Within PBE0@PBE, trigonal GaAlSb2 (11-20) in No. 156 (film 4.4 angstroms in thickness) is found to have an electron affinity of 3.2 eV.